According to r2SCAN ΔSCF on r2SCAN+rVV10 geometries, a surface Zn atom (bonded to 4 O; 1.7 Å below the adsorbate-free surface's top heavy atom) beside intact adsorbed SiH3(NiPr2) on bare a-InGaZnO₄ (θ = 0.86 nm⁻²) (remark: its lab check passed, but had no case like this; one small patch, and a learned potential made the glass; partly dissociated, with a bond stretched by over 18%; its calibration, in a metal, may not carry over; at best metastable, as a reacted form is lower; a bond of the surface opens) has a Zn 2p3/2 core-level binding energy (CLBE, from the surface's pre-adsorption vacuum level, aligned to one measured peak) of 1027.19 eV.